Simulation summary

trigonal MgCd$_2$Zn$_3$O$_6$ (P31m, #157) was studied in r²SCAN+D4, where its Voigt–Reuss–Hill shear modulus equals 31.19 GPa, its modulus of elasticity (Hill average) equals 86.63 GPa, its highest Gamma-point phonon wavenumber of the calculated cell equals 592.7 cm-1, its ν$_{VRH}$ equals 0.389, its polycrystalline P-wave velocity equals 5.465 km/s and its isotropic aggregate V$_S$ equals 2.331 km/s.

Within DFT-PBEsol, hexagonal NbVN$_2$ (P-6, #174) is found to have a lattice parameter along the a axis of 4.908 angstrom and a lattice parameter c of 5.493 angstrom.

monoclinic ZrSn$_2$S$_6$ (C2/m, #12) was studied in MACE-MPA-0+D3(BJ) (machine-learned potential), where its volume per atom equals 22.2 Å³/atom.

Within PET-OMat-S+D3(BJ) (machine-learned potential), a 2D sheet of monoclinic BiSbS$_3$ (C2/m, #12) (1-layer-thick film) is found to have a cleaving energy of 0.33 J/m2.

orthorhombic In$_3$GaPSb$_2$As (Pmm2, #25) was studied in DFT-r2SCAN, where its volume per atom equals 29.5 Å³/atom.

trigonal HfSnS$_4$ (P3m1, #156) was studied in HSEsol, where its calculated max. energy gap near E$_F$ equals 1.772 eV and its calculated gap between the highest occupied and lowest unoccupied levels equals 1.772 eV.

LuAsS4 (I41/amd) was studied in DFT-r2SCAN, where its E$_f$ equals -0.91 eV per atom.

CdZrO3 (R32) was studied in MACE-MPA-0 (machine-learned potential), where its E$_f$ equals -2.54 eV per atom.

Within DFT-PBEsol, cubic ordered Hf$_{0.75}$Zr$_{0.25}$N (Pm-3m, #221) is found to have a density of states within about 0.4 eV of the Fermi energy of 0.294 states/eV per atom.

A C-on-N substitution (C$_{\mathrm{N}}$) (site 3 of 5) in monoclinic Al$_2$B$_3$N$_5$ (Cm, #8) (6.67% C-doped) was studied in rev-vdW-DF2, where its lattice parameter along the a axis equals 5.676 angstrom, its lattice constant b equals 2.689 angstrom, its lattice parameter c equals 11.65 angstrom, its mean dopant-site bond length (CN = 3) equals 1.551 angstrom and its relative change in mean atomic volume equals 0.657 %.

Experiment gives Fe (Im-3m) a mean surface energy of 1.95 J/m² (in ultra high vacuum or helium). Within DFT-r2SCAN, the (111) surface of Fe (Fm-3m) (3.9 Å film) (remark: doubtful) is found to have a γ$_{surf}$ of 2.76 J/m2.

A S-on-Te substitution (S$_{\mathrm{Te}}$) (site 1 of 3) in trigonal ordered CdSe$_{0.25}$Te$_{0.75}$ (P3m1, #156) (sublattice concentration 1/12) was studied in DFT-PBE, where its substitution energy equals -0.24 eV.